First-principles data

Calculations on Ba$_{2}$Bi$_{2}$O$_{5}$ (#14) (-0.75% uniaxial strain along [010]) with r2SCANh yield a calculated lowest direct bandgap of 3.002 eV. With r²SCAN, we obtain for YSc$_{2}$Hf$_{3}$N$_{6}$ (#12) (+1% biaxial strain in the (010) plane) an a-axis lattice constant of 5.643 Å, a lattice parameter b of 9.628 Å, a length of lattice vector c of 5.674 Å, a ρ$_{calc}$ of 9.114 g/cm3, a mean nearest-neighbor separation of 2.243 Å and a shortest N–neighbor distance in the first coordination shell of 2.204 Å. In the lab, HgBr2 (Cmc21) shows a band gap of 3.5 eV (end member of Hg(Br,I)2 series). With rev-vdW-DF2, we obtain for mercuric bromide (#36) a calculated energy band gap of 2.0 eV. With SCAN, we obtain for Cr$_{2}$TaWN$_{4}$ (#156) a calculated energy band gap of 0.0 eV. Calculations on Ba2In2P2O (I4/mmm) with MACE-MPA-0 (machine-learned potential) yield a single-crystal elastic constant C44 of 20.00 GPa, a Poisson's ratio (Voigt–Reuss–Hill average) of 0.303, a polycrystalline longitudinal sound velocity of 3.989 km s⁻¹, a transverse elastic wave velocity in the polycrystal of 2.121 km s⁻¹ and a θ$_{D}$ from elastic constants of 238.2 K. With GGA-PBEsol, we obtain for Hf$_{4}$GaC$_{3}$ (#194) a density of states N(E) averaged over approximately E$_{F}$ ± 0.4 eV of 0.212 states/eV per atom. With rev-vdW-DF2, we obtain for Ge8H19AlCl2N2 (P21, no. 4) a CBM effective mass of 1.50 m_e. Calculations on HgCdSTe (R3m) (+2% biaxial strain in the (0001) plane, other dimensions held) with rev-vdW-DF2 yield a lowest Γ-point phonon frequency excluding acoustic modes (imaginary reported as negative) of 20.34 cm-1. Calculations on InHfTi$_{2}$N$_{4}$ (#10) with optPBE-vdW (remark: doubtful: it includes the strain energy of another functional's geometry) yield a formation enthalpy of -1.2 eV/atom. Calculations on ScCoC$_{2}$ (#38) with r²SCAN yield a density of states N(E) averaged over approximately E$_{F}$ ± 0.2 eV of 0.360 states/eV per atom, a G$_{Hill}$ of 103.5 GPa, a Hill Young's modulus E$_{H}$ of 263.4 GPa, a Poisson's ratio (Voigt–Reuss–Hill average) of 0.273, a polycrystalline longitudinal sound velocity of 8.063 km s⁻¹ and a transverse elastic wave velocity in the polycrystal of 4.506 km s⁻¹. Calculations on PbGe$_{2}$Br$_{6}$ (#12) with HSE (remark: doubtful: it includes the strain energy of another functional's geometry) yield a formation enthalpy of -0.7 eV/atom. Calculations on Ti5Au7 (C2/m) with MACE-MPA-0 (machine-learned potential) yield a lowest Γ-point phonon frequency excluding acoustic modes (imaginary reported as negative) of 50.82 cm-1.